Computed values

Compound, System, Functional, Remark, Net Mo growth per cycle (200 °C) [atoms/nm²], Net Mo growth per cycle (300 °C) [atoms/nm²], Net Mo growth per cycle (400 °C) [atoms/nm²]
"thermal (plasma-free) ALD of Mo on Mo(111), MoOCl4 + H2 chemistry", "doses: 10 Pa for 2 s then 100 Pa for 10 s, with 5 s purges", a mean-field microkinetic model on RPBE//rev-vdW-DF2 (worse than guessing on published processes), "this model missed its lab check; etching; that may be false, as this functional puts deposition too far uphill", -1.8, -36, -4700